Formula & Symmetry & System & Functional & E_surf [J m-2] \\
\hline
(101)-oriented Ba3InAs3 surface & Pnma, no. 62 & - & r2SCAN+rVV10 & 0.59 \\
chalcopyrite NaPN2 & I-42d & (100) surface & r2SCAN+rVV10 & 1.95 \\
(001)-oriented GdRuIn5 surface & P4/mmm, no. 123 & - & r2SCAN+rVV10 & 1.18 \\
PbAs2O4 (lead arsenite) & P21/c, no. 14 & (11-1) surface plane & DFT-r2SCAN & 0.32 \\
DyNi2P2 & I4/mmm & (103) surface, no spin & DFT-r2SCAN & 1.11 \\
(312)-oriented TiFeCo4Si2 surface & P4/mmm, no. 123 & - & DFT-r2SCAN & 2.73 \\
SrMgO2 & P3121 & (10-10) surface & DFT-r2SCAN & 1.27 \\
Y4Pd12P & Im-3m & (100) surface & DFT-r2SCAN & 1.59 \\
(10-12)-oriented Ti4AlC3 surface & P63/mmc, no. 194 & - & DFT-r2SCAN & 2.35 \\
(010)-oriented HgCd2SeS2 surface & Cmc21, no. 36 & - & r2SCAN+rVV10 & 0.42 \\
(001)-oriented Sc2PdAl8 surface & P4/mmm, no. 123 & - & DFT (LDA) & 1.52 \\
LaNi2Ga5 & Immm & (121) surface, no spin & DFT-r2SCAN & 1.22 \\
InVO4 (indium vanadate) & I41/amd, no. 141 & (301) surface plane & DFT-r2SCAN & 0.74 \\
(0001)-oriented minrecordite CaZn(CO3)2 surface & - & - & DFT-r2SCAN & 0.74 \\
CaSc16Al47 & I4/mmm & (110) surface & DFT-r2SCAN & 1.27 \\
(11-20)-oriented Mg7Ag2 surface & P-3m1, no. 164 & - & DFT-r2SCAN & 0.72 \\